DFT results

We ran HSE06 on r²SCAN geometries on an O atom (neighbours Ga at 1.88 Å (which has 5 O), Zn at 1.95 Å (4 O), In at 2.11 Å (6 O); 2.21 Å from the defect) at an O vacancy (charge +2; the missing O was bonded to 1 In and 2 Ga; nearest metals Ga at 2.1 Å, Ga at 2.2 Å, In at 2.8 Å, In at 3.4 Å and In at 3.5 Å) in a-InGaZnO (In:Ga:Zn = 3:1:1) (remark: such values missed their lab check; a learned potential made the glass) and found that its oxygen-17 quadrupolar coupling C_Q is -3.04 MHz and its η (EFG) is 0.86.
We ran r²SCAN with a full core hole on an O atom (of a hydroxyl; neighbours Zn at 2.01 Å (which has 4 O), In at 2.27 Å (5 O), In at 2.62 Å (7 O); H at 0.970 Å; 0.97 Å from the defect) at interstitial H (charge +1; as a hydroxyl; nearest metals Zn at 2.4 Å, In at 2.7 Å, In at 2.8 Å, Zn at 2.9 Å and Ga at 3.2 Å) in a-InGaZnO (In:Ga:Zn = 1:4:1) (1 eV broadening, energy scale calibrated to ZnO's measured peak) (remark: such values missed their lab check; a learned potential made the glass) and found that its oxygen K-edge XAS onset (0.25 Mb cross-section threshold) is 533.32 eV, its centroid energy of the O K-edge absorption spectrum between 528 and 548 eV is 538.91 eV, its O K-edge XANES peak energy (peak 1 of 2) is 535.5 eV and its O K-edge XAS peak position (peak 2 of 2) is 538.7 eV.
We ran TASK on H interstitial close to the Ge(001)/Al2O3 interface (0.3 Å into the Ge from interface 2, the lower (001) face of Ge against Al2O3, bonded to 1 O at charge +1, bonded to 1 O at charge -1) (remark: one site in one model; one charge is only metastable; its rebonding leaves an atom further out short of a bond; the same calculation in HSE06 missed its lab check) and found that its E(+1/0) − EV, with EV of Ge is 2.01 eV.
When Cr_B in zinc-blende BN (net spin 4 μB at charge -1 and 5 μB at charge -2) is calculated with HSE06, the offset ΔQ of the potential energy curve minima for charge states -1 and -2 is 0.46 amu^½ Å and the maximum displacement of any atom between the q = -1 and q = -2 geometries is 0.05 Å.